Task: estimate the RPBE//rev-vdW-DF2 result for MoO$_{2}$I$_{2}$ on Mo(110) with 3.6 preadsorbed C$_{2}$H$_{5}$ per nm² (surface cell area 1.12 nm²) (remark: the same calculation in rev-vdW-DF2 missed its lab check on clean surfaces; it may split as it lands).
Answer: adsorption energy penalty vs. the clean surface (positive = weaker binding) 1.47 eV